Computed values

Formula, Symmetry, Theory, Enthalpy of formation [eV per atom]
As2 Mg1 Zr1, #166, r2SCAN meta-GGA, -0.98
Au2 Ni4 Si7, #12, r2SCAN meta-GGA, -0.33
Rb2PbCeO4, P2/m, r2SCAN meta-GGA, -2.19
Br6 Hg2 Pa1 Rb1, #14, r2SCAN+rVV10, -1.29
Rb3BAs2, C2/c, r2SCAN+rVV10, -0.50
Au1 Pd8 Si2, #1, r2SCAN meta-GGA, -0.40
Au1 Ba2, #61, r2SCAN meta-GGA, -0.55
Be1 Ru2 Ta1, #225, r2SCAN meta-GGA, -0.41
Ac6 O12 Tc1, #148, r2SCAN meta-GGA, -3.21
Ca4 Mg2 Zn3, #12, r2SCAN meta-GGA, -0.11
RuAs4, P-1, r2SCAN meta-GGA, -0.24
C7H6ClNS, #2, r2SCAN+rVV10, -0.06
Cr1 Si2 Ti1, #55, r2SCAN meta-GGA, -0.49
P1 Pd5 Zn2, #55, r2SCAN meta-GGA, -0.53
CH3ClN4O4, #14, r2SCAN+rVV10, -0.06
Ag3 Zn2, #139, r2SCAN meta-GGA, -0.03
I5 La1 Y1, #11, r2SCAN+rVV10, -1.63
Al4 Lu2 O15 Sr6, #5, r2SCAN meta-GGA, -3.35
Ba2Pt4ZnSn3, P-4m2, r2SCAN meta-GGA, -0.81
Cs2 Li1 Na1 Te2, #115, r2SCAN+rVV10, -1.24
Fe1 Ga2 Pd4 Zn1, #123, r2SCAN meta-GGA, -0.48
Ca3 Co2 Ga3, #12, r2SCAN meta-GGA, -0.27
Ag3 Cl2 F6 Sn1, #12, r2SCAN meta-GGA, -1.69
B1 Eu1 Ru1, #129, r2SCAN+rVV10, -0.35
Co1 O6 Te1 Zn1, #163, r2SCAN+U, -1.19
Ga3 Ni3 Zn1, #230, r2SCAN meta-GGA, -0.39
As3 Ba3 Ga1, #62, r2SCAN+rVV10, -1.24
Cr1 O4 Os1, #65, r2SCAN+U, -1.70
nickel niobate (NiNb2O6), #2, r2SCAN+U, -2.57
Sc4HfNi5, P4/mmm, r2SCAN meta-GGA, -0.46
F4 Pb1 Ra1, #129, r2SCAN+rVV10, -3.34
Y6CoPd2, P21/c, r2SCAN meta-GGA, -0.40